{"compound": "(11-20) CrAuTe2 surface", "space_group": "R-3m, No. 166", "system": "thickness t = 7.9 Å", "method": "HSE06", "ionization potential (IP) [eV]": 5.37}
{"compound": "(100) SnCd2GeAs4 surface", "space_group": "I-42m, No. 121", "system": "thickness t = 14.7 Å", "method": "r²SCAN+D3(BJ)-ATM", "ionization potential (IP) [eV]": 5.01}
{"compound": "germanium(II) selenide", "system": "atomically thin sheet", "method": "HSE06", "remark": "doubtful", "ionization potential (IP) [eV]": 6.13}
{"compound": "(010) ZnCdS2 surface", "space_group": "Pmc21, No. 26", "system": "thickness t = 6.9 Å", "method": "r2SCAN", "ionization potential (IP) [eV]": 6.12}
{"compound": "VTe2H", "space_group": "R3m", "system": "sheet, 3 layers", "method": "HSE06+D3", "ionization potential (IP) [eV]": 5.19}
{"compound": "NbS2F2", "space_group": "P-1, No. 2", "system": "atomically thin sheet, 2-layer slab", "method": "r²SCAN+D3(BJ)-ATM+SOC", "ionization potential (IP) [eV]": 5.67}
{"compound": "NaO2Cl", "space_group": "C2/c", "system": "(100) surface, 14.5 Å film", "method": "HSE06", "ionization potential (IP) [eV]": 6.17}
{"compound": "copper(II) tetracyanidoborate", "space_group": "C2/m, No. 12", "system": "atomically thin sheet, 1-layer slab", "method": "rVV10", "ionization potential (IP) [eV]": 8.93}
{"compound": "(110) beta-silyl rubidium surface", "system": "thickness t = 14.0 Å", "method": "r2SCAN", "ionization potential (IP) [eV]": 4.25}
{"compound": "(010) ytterbium dibromide surface", "space_group": "Pnnm, No. 58", "system": "thickness t = 13.5 Å", "method": "HSE06", "remark": "4f levels left out", "ionization potential (IP) [eV]": 8.25}
{"compound": "(11-20) YNaSSe surface", "space_group": "R3m, No. 160", "system": "thickness t = 4.0 Å", "method": "PBEsol", "ionization potential (IP) [eV]": 5.59}
{"compound": "ilmenite-type TiSnO3", "system": "atomically thin sheet, 2-layer slab", "method": "MS2", "ionization potential (IP) [eV]": 4.79}
{"compound": "(010) Ga2In3P4Sb surface", "space_group": "Cm, No. 8", "system": "thickness t = 4.1 Å", "method": "HSE06", "ionization potential (IP) [eV]": 5.76}
{"compound": "(100) Hg2SeTe surface", "space_group": "Pmn21, No. 31", "system": "thickness t = 9.0 Å", "method": "LAK", "ionization potential (IP) [eV]": 5.25}
{"compound": "(100) Ag3LiCl4 surface", "space_group": "I-42m, No. 121", "system": "thickness t = 14.5 Å", "method": "HLE16", "ionization potential (IP) [eV]": 9.10}
{"compound": "MgCd5Te6", "space_group": "Cm", "system": "(010) surface, 13.7 Å film", "method": "r²SCAN+D3(BJ)-ATM", "ionization potential (IP) [eV]": 5.68}
{"compound": "(010) Hg2Cd3STe4 surface", "space_group": "P1, No. 1", "system": "thickness t = 6.7 Å", "method": "PBEsol", "ionization potential (IP) [eV]": 5.21}
{"compound": "(11-20) CuYSe2 surface", "space_group": "P3m1, No. 156", "system": "thickness t = 6.1 Å", "method": "HSE06", "ionization potential (IP) [eV]": 5.24}
{"compound": "MgSb2F8", "system": "atomically thin sheet", "method": "r2SCAN", "ionization potential (IP) [eV]": 7.17}
{"compound": "InGaBP3", "space_group": "Cm", "system": "(010) surface, 9.1 Å film", "method": "PBEsol", "ionization potential (IP) [eV]": 5.27}
{"compound": "(100) SnCdNaKS4 surface", "space_group": "I-4, No. 82", "system": "thickness t = 7.0 Å", "method": "PBEsol", "ionization potential (IP) [eV]": 6.07}
{"compound": "RhPoBr", "system": "atomically thin sheet", "method": "HISS", "ionization potential (IP) [eV]": 6.19}
{"compound": "(100) potassium tetrahydridoborate surface", "space_group": "P42/nmc, No. 137", "system": "thickness t = 9.3 Å", "method": "LAK", "ionization potential (IP) [eV]": 6.88}
{"compound": "CsPbCl2Br", "space_group": "P4/mbm", "system": "(101) surface, 9.4 Å film", "method": "SCAN+rVV10", "ionization potential (IP) [eV]": 6.19}